Calculated properties

formula & symmetry & system & method & result \\
\hline
Fe6Ga2Al & C2/m & - & r2SCAN & cell length a 4.495 Å; b lattice parameter 13.12 Å; c 4.319 Å; density 7.382 g/cm³; average distance from each atom to its closest neighbor 2.477 Å; ∠(a, c) of the conventional cell 117.7 degrees \\
Al3N2P & Cm & neutral P-on-Al antisite (site 5 of 6), 36-atom cell & r2SCAN & displacement d_max of the most displaced host atom 0.205 Å \\
Li5CuO4 & P-1 & (100) surface, 13.2 Å film & r2SCAN & specific surface energy 0.66 J m⁻² \\
MgRhCoSi & F-43m & (110) surface, 4.1 Å film & PBEsol & electron work function 4.18 eV \\